{"formula": "Li6SnSi2F18", "sg": "P3", "xc": "DFT (PBEsol)", "energy of mixing from Li2SnF6 and Li2SiF6 in the P321 structure [meV/atom]": 2.920}